Computed values

r2SCAN+rVV10 gives VSeS (P63mc) a V/N of 19.1 Å³ per atom.
PBE0 predicts that NaTl2InF6 (Fm-3m, #225) has a V/N of 16.8 Å³ per atom.